{"compound": "periclase (MgO)", "system": "Na substituting for Mg next to a H interstitial defect (Na(Mg)–Hᵢ), charge -1, spin 1/2, about C3v symmetry, nucleus: Mg with 1 H at 1.86 Å and 6 O at 2.09 to 2.19 Å, 1.86 Å from the atom with the most spin, mean of 3 alike", "method": "DD-PBE0 on HSE06 geometries", "remark": "this charge is never the stable one; the sign means little, as η is near 1", "²⁵Mg nuclear quadrupole coupling constant [MHz]": -1.45}